Formula  Space group  System  Theory  Remark  Uniaxial stress (+ tensile, − compressive) [GPa]
Ga6TeSe2S3  P3m1  +1.5% uniaxial strain along [1-100], other dimensions held  BEEF-vdW  -  1.188
MnRhCoGe  F-43m  +2% uniaxial strain along [111], other dimensions held  r²SCAN  -  6.125
Be1 Mg2 Te5 Zn2  I-4m2, tetragonal  uniaxially strained by -1.6% along [110]  HSE06  doubtful: the result may have an error that comes from the set-up or the analysis  -0.166
Mn1 S4 Y2  Fd-3m, cubic  +3% strain along [001], no Poisson relaxation  PBEsol  -  2.827
Bi-IV  -  uniaxially strained by +4.5% along [001]  PBEsol  -  2.001
Al1 As1 In4 N4  R3m, rhombohedral  uniaxially strained by +1.2% along [0001]  r²SCAN  -  2.474
H1 I2 Lu1  P63/mmc, hexagonal  uniaxially strained by +0.8% along [11-20]  HSE06+D3  doubtful: the cell may not be fully relaxed  0.506
Co2PtPd  P4/mmm  -1% uniaxial strain along [001]  SevenNet-l3i5 (machine-learned potential)  -  -1.713
CaRh3Ge2  P6/mmm  -3% uniaxial strain along [0001]  PBEsol  -  -7.315
Hf1 Ir2 Sc1  P42/mmc, tetragonal  uniaxially strained by +2.4% along [100]  PBEsol  -  -0.057
Bi2 Sb1 Te3  P-3m1, trigonal  -4.5% strain along [0001], no Poisson relaxation  vdW-DF3-opt1  -  -2.960
Hg4 Se1 Te4 Zn1  R3m, rhombohedral  uniaxially strained by -1% along [0001]  GAM  -  -0.452